Crystal  Space group  Theory  Lowest q = 0 optical phonon frequency ν_opt (minus sign if imaginary) [cm-1]
TaMo3C4  Pm-3m, #221  DFT (PBE)  -77.37